PET-OMat-S+D3(BJ) (machine-learned potential) predicts that tin carbide (SnC) (P6_3/mmc, No. 194) has a volume of 21.2 Å³/atom.